First-principles data

Crystal  Case  Theory  Remark  Result
the gas-phase reaction SnMe(NMe2)3 + HF → SnMeF(NMe2)2 + HNMe2  -  ωB97M-V//PBE0-D3(BJ)  not checked against measurements; the reactants first form a complex; the barrier from the reactants' complex may be much higher  one-step activation enthalpy at 298 K relative to the separated reactants -59.1 kJ/mol; GTS − ΣG(separated reactants) at 298 K and 1 bar, one step -15 kJ/mol; GTS − ΣG(separated reactants) at 500 K and 1 bar, one step 16 kJ/mol; GTS − ΣG(separated reactants) at 700 K and 1 bar, one step 46 kJ/mol
gas-phase reaction InCl3 + H2S → InCl2(SH) + HCl  -  ωB97M(2)//PBE0-D3(BJ)  not checked against measurements; the saddle lies below the separated products; the barrier from the reactants' complex may be much higher  one-step activation enthalpy at 298 K relative to the separated reactants 2.7 kJ/mol
the gas-phase reaction Al(CH3)BrCl → AlBr + CH3Cl  -  RPBE//PBE0-D3(BJ)  the same calculation in ωB97M-V missed its lab check on main-group barriers  ΔH‡(298 K), single step 378.4 kJ/mol
gas-phase reaction CF2CCHC(CF2)OH → CF2CCCCF2 + H2O  -  optB88-vdW//PBE0-D3(BJ)  the same calculation in ωB97M-V missed its lab check on main-group barriers  ΔH‡(298 K), single step 309.5 kJ/mol
gas-phase reaction Al(CH2CHCH2)Cl2 → Al(CH2CHCH)Cl + HCl  -  ωB97M-V//PBE0-D3(BJ)  this method missed its lab check on main-group barriers; the saddle lies below the separated products  ΔH‡(298 K), single step 223.2 kJ/mol
gas-phase reaction SiHF3 → SiF2 + HF  -  ωB97M-V//PBE0-D3(BJ)  this method missed its lab check on main-group barriers  ΔH‡(298 K), single step 353.1 kJ/mol
the gas-phase reaction Al(nBu)Cl2 → AlHCl2 + C4H8  C4H8: 1-butene  r2SCAN-D4//PBE0-D3(BJ)  the same calculation in ωB97M-V missed its lab check; the saddle lies below the separated products  one-step activation enthalpy at 298 K 120.3 kJ/mol
gas-phase reaction V(tBu)4 → VH(tBu)3 + Me2C=CH2  -  ωB97M-V//PBE0-D3(BJ)  not checked against measurements  one-step activation enthalpy at 298 K 133.1 kJ/mol; GTS − G_reactants at 298 K and 1 bar, single step 137 kJ/mol; GTS − G_reactants at 500 K and 1 bar, single step 141 kJ/mol; GTS − G_reactants at 700 K and 1 bar, single step 146 kJ/mol